Simulation summary

Cu at the Σ5 (310)[001] symmetric tilt grain boundary in fcc Rh (substituting for Rh 0.6 Å from the boundary plane, one solute atom per 0.91 nm²) was studied in r²SCAN (remark: this method missed its lab check), where its segregation energy from a substitutional site in bulk Rh (negative if bound) equals -0.13 eV.